| Formula | Space group | Case | Method | Result |
|---|---|---|---|---|
| PSnTi2 | P6_3/mmc | - | RPBE | D(E) averaged from about 0.2 eV below to about 0.2 eV above E_F 0.793 states/eV per atom |
| CaCu3Zn2 | Cmmm | -3% biaxial strain in the (010) plane, other dimensions held | WC | D(E) averaged from about 0.2 eV below to about 0.2 eV above E_F 0.421 states/eV per atom; strain-induced change in total energy 22.86 meV per atom; average in-plane stress (tensile positive) -8.333 GPa |